Calculated properties

[r2SCAN] MgAl2O4 [Fd-3m], spinel structure, in tension along [110], other stresses relaxed (remark: past the first instability in r2SCAN): Mg-O bond length (most elongated bond of this type) under a tensile strain of 32.5% = 2.448 angstrom, Mg-O bond length (most elongated bond of this type) under a tensile strain of 35% = 2.510 angstrom, Mg-O bond length (most elongated bond of this type) under a tensile strain of 37.5% = 2.572 angstrom, Mg-O bond length (most elongated bond of this type) under a tensile strain of 40% = 2.634 angstrom